First-principles data

Formula  Space group  Case  Method  Result
Zr3S2Se2Te2  C2/m  -  r²SCAN+D3(BJ)-ATM  average DOS within approximately ±0.4 eV of the Fermi level 0.168 states/eV per atom
GaBP2  P3m1  -1% uniaxial strain along [1-100]  PBEsol  cell volume per atom 15.5 A^3/atom
GaAlInBP4  Pm  -  GFN1-xTB (tight binding)  Γ-point frequency of the computational cell's topmost phonon branch 592.7 1/cm
Mg2AsN3  Cmc2_1  on the lattice of Mg2SbN3  M08-SO  calculated smallest valence-to-conduction band gap at the same k-point 5.616 eV